First-principles data

formula	symmetry	system	theory	mean electron effective mass [electron masses]	observed
LuCuCdZnTe4	R3m	carriers: electrons	HSE06 with spin-orbit coupling where it matters, over all directions	0.48	-
trigonal CuP₃Si₂	P3₁	-	r2SCAN+rVV10, without spin-orbit coupling, over all directions	0.38	-
tetragonal Bi₂Pb₁₂Se₁₅	I4/m	-	r2SCAN+rVV10, without spin-orbit coupling, over all directions	0.27	-
orthorhombic SbTeI (antimony telluride iodide)	Pnma	carriers: electrons	HSE06 with spin-orbit coupling where it matters, over all directions	0.44	-
monoclinic HfS₆Zr	Pm	-	HSE06 with spin-orbit coupling where it matters, over all directions	0.71	-
MgZn4InAlO8	P21/c	-	r2SCAN, without spin-orbit coupling, over all directions	0.32	-
KLiNb2Se4	P-3m1	-	HSE06 with spin-orbit coupling where it matters, over all directions	0.79	-
orthorhombic HgLi₂Te₂	Fdd2	carriers: both	HSE06 with spin-orbit coupling where it matters, over all directions	0.26	-
HgGa2Si6Se2	R-3m	-	HSE06 with spin-orbit coupling where it matters, over all directions	0.35	-
monoclinic SSe₂	P2/c	-	r2SCAN, without spin-orbit coupling, over all directions	0.52	-
cubic CdO₂Sr	Fd3̄m	-	HSE06 with spin-orbit coupling where it matters, over all directions	0.30	-
rhombohedral GaSSi	R3̄m	-	HSE06 with spin-orbit coupling where it matters, over all directions	0.22	-
orthorhombic ClGeI	Pnma	carriers: electrons	HSE06 with spin-orbit coupling where it matters, over all directions	0.48	-
orthorhombic HfMg₄N₄	Cmcm	-	r2SCAN, without spin-orbit coupling, over all directions	0.31	-
orthorhombic GeSe (germanium(II) selenide)	Pmc2₁	carriers: electrons	HSE06 with spin-orbit coupling where it matters, over all directions	0.21	-
orthorhombic CrNdSe₃	Pnma	-	r2SCAN, over all directions	0.49	-
monoclinic Al₂CaGeO₆	P2₁/c	-	r2SCAN, without spin-orbit coupling, over all directions	0.44	-
cubic F₆GaIn	Pn3̄	carriers: electrons	HSE06 with spin-orbit coupling where it matters	0.51	-
As2Se3	C2	carriers: electrons	HSE06 with spin-orbit coupling where it matters, over all directions	0.50	As2Se3 (phase not stated): electron mass 0.36 m_e
tetragonal GaN (gallium mononitride)	P4/nmm	-	r2SCAN+rVV10, without spin-orbit coupling, over all directions	0.34	GaN (phase not stated): electron mass 0.2 m_e (isotropic, conduction band minimum)
tetragonal AlSiTc	P4/nmm	-	HSE06 with spin-orbit coupling where it matters, over all directions	0.64	-
tetragonal As₆Ba₃Cd₅Mg	I4̄m2	carriers: both	HSE06 with spin-orbit coupling where it matters, over all directions	0.31	-
tetragonal PbPoSn₂Te₂	I4/mmm	-	HSE06 with spin-orbit coupling where it matters, over all directions	0.17	-
cubic RaBr₂ (radium dibromide)	Fm3̄m	-	r2SCAN, without spin-orbit coupling, over all directions	0.33	-
orthorhombic ClI₃Pb₂	Pmn2₁	carriers: electrons	HSE06 with spin-orbit coupling where it matters, over all directions	1.25	-
rhombohedral Sb₃ScTe₆	R3̄m	-	HSE06 with spin-orbit coupling where it matters, over all directions	0.41	-
orthorhombic GaGeLi₂NO₃	Pmn2₁	-	r²SCAN	0.36	-
hexagonal Tl₂S₃ (dithallium trisulfide)	P6₃mc	carriers: both	HSE06 with spin-orbit coupling where it matters, over all directions	0.38	-
orthorhombic AsInS₃	Pnma	carriers: electrons	HSE06 with spin-orbit coupling where it matters, over all directions	0.43	-
monoclinic AsSScSe₂	P2₁/m	-	HSE06 with spin-orbit coupling where it matters, over all directions	0.49	-
monoclinic HfSSe₂	P2₁/m	carriers: electrons	HSE06 with spin-orbit coupling where it matters, over all directions	0.28	-
chalcopyrite BeP₂Sn	-	-	HSE06 with spin-orbit coupling where it matters, over all directions	0.35	-